Simulation summary

4H-SiC (space group P63mc), O on the C site adjacent to B on the Si site (O_C–B_Si), 4H polytype, charge 0, spin 1/2, on the hexagonal site of C and the quasi-cubic site of Si, about Cs symmetry, nucleus: Si with 4 C at 1.88 to 1.92 Å, 2.63 Å from the atom with the most spin by DD-PBE0 on HSE06 geometries (remark: the isotropic part lacks core polarization) => isotropic ²⁹Si hyperfine coupling a -8.53 MHz, axial ²⁹Si hyperfine coupling b (A∥ = a + 2b) -2.33 MHz
TaSi2 (space group P6422), (10-12) surface plane, outer planes as cut: Si/TaSi/Ta/TaSi at depths of 0.0/0.4/0.8/1.3 Å by RPBE//rev-vdW-DF2 (remark: not checked against measurements) => work function 4.20 eV; vs measured: TaSi2 (P6222): work function = 4.71 eV (298 K)
alpha-GaN, F on the N site adjacent to As on the N site (F_N–As_N), charge 0, atom: As with 4 Ga at 2.27 to 2.33 Å, part of the defect by PBEsol ΔSCF on r2SCAN geometries (remark: such values missed their lab check) => core-level As 3d binding-energy shift (relative to As on Ga's site at charge +2) -4.67 eV
CCHCHCHCH ring adsorbed on Rh(111) by rev-vdW-DF2 => shortest bond from adsorbate C to surface Rh 2.06 Å, longest C-C bond length within the adsorbate 1.48 Å, C-H bond length within the adsorbate 1.09 Å
polar o-Hf0.25Zr0.75O2 with 3.12% of the cations replaced by Sr and 1.56% of the O sites left vacant as compensation, σ = 0, Zr24Hf7SrO63 SQS (one configuration), monodomain, direction 1 = longest axis, direction 3 = +P defined from the fluorite structure by r2SCAN+rVV10 (remark: not checked against measurements) => elastic constant C44 86 GPa, elastic constant C55 83 GPa, elastic constant C66 116 GPa
zinc-blende AlP, As on the Al site (As_Al), neutral charge state by PBEsol (remark: from a small supercell, whose images affect the defect strongly) => distance from As to P (the 4 nearest P) 2.49 Å, stretching force constant between As and P (the 4 nearest P) 4.1 eV/Å²
ordered Sc0.125Al0.875N (space group Cm), interstitial B atom (B_i), atomically ordered alloy by G0W0@r2SCAN + r2SCAN relaxation energies (remark: a lower state may be missing; the host's gap may be too narrow; not converged with the cell's size; not checked against measurements) => transition level above valence band (+2/+1) 3.28 eV
Cu2O (space group Pn-3m), Pt on the Cu site (Pt_Cu) by r2SCAN with HSE06 band edges (remark: not converged with the cell's size; spin-orbit coupling matters here, and is left out; less sure for a partly filled d or f shell) => transition level above valence band (+1/0) 0.70 eV, transition level below conduction band (+1/0) 1.33 eV
a-InGaZnO4 at a low density of 5.53 g/cm³, Zn atom (bonded to 4 O at 1.93 to 2.07 Å) (the higher in coupling of 2 such), defect-free, melt-quenched sample 7 by LAK on r2SCAN geometries (remark: such values missed their lab check; a learned potential made the glass) => quadrupole coupling C_Q of ⁶⁷Zn 20.7 MHz
polar orthorhombic (Pca21) ZrO2 with Al on 6.25% of the cation sites, Ga on 6.25% of the cation sites and compensating vacancies on 3.12% of the O sites, stress-free, one quasi-random Zr28Al2Ga2O62 cell by HSE06 (remark: not checked against measurements; the polar phase is strongly distorted) => calculated band gap (counting any defect levels) 5.49 eV
amorphous InGaZnO_x (In/Ga/Zn molar ratio 3/2/1), Ga atom (bonded to 5 O; to 6 O without the defect; 2.13 Å from the defect) at an O vacancy (charge +2; the missing O was bonded to 3 In and 1 Ga; nearest metals Ga at 2.1 Å, In at 2.3 Å, In at 2.4 Å, In at 2.8 Å and Zn at 2.9 Å) by r2SCAN (remark: not checked against measurements; a learned potential made the glass; includes a lasting rearrangement of the glass; without the cell's charged background, about 0.2 eV higher per unit of positive charge; with the core hole its sign may differ) => initial-state Ga 1s binding-energy shift (relative to its element's mean in the defect-free film) -0.25 eV, initial-state Ga 1s binding-energy shift (relative to the same atom without the defect) 0.02 eV
neutral Cl atom interacting with a neutral Zn atom in vacuum, different orbitals for different spins, lowest state found by scalar-relativistic r2SCAN => expectation value of S² (0.2 Å apart) 3.76, expectation value of S² (0.25 Å apart) 3.76, expectation value of S² (0.3 Å apart) 0.76, expectation value of S² (0.35 Å apart) 0.76, expectation value of S² (0.4 Å apart) 3.75, expectation value of S² (0.45 Å apart) 3.75